Simulation summary

PET-OMat-S (machine-learned potential) predicts that Rb<sub>2</sub>ReBr<sub>6</sub> (space group Fm-3m, #225) (remark: not the ground state) has a K<sub>0</sub> of 10 GPa.
HSE06 gives a neutral V<sub>Fe</sub> center (site 1 of 3) in Sr<sub>4</sub>Fe<sub>3</sub>IrSi<sub>4</sub> (space group P-4m2, #115) (24 atoms per supercell) an average DOS within approximately ±0.4 eV of the Fermi level of 0.514 states/eV per atom.
HSE06 predicts that the (111) face of Na<sub>2</sub>PdH<sub>6</sub> (space group Fm-3m, #225) (film thickness 16.7 Å) has a calculated minimum direct band gap of 4.172 eV.
SCAN+rVV10 gives a Cl<sub>I</sub> center in TlBr<sub>2</sub>I (space group P6<sub>3</sub>/mmc, #194) (1 out of 8) (remark: doubtful: it includes the strain energy of another functional's geometry) a substitution energy E<sub>sub</sub> of 0.28 eV.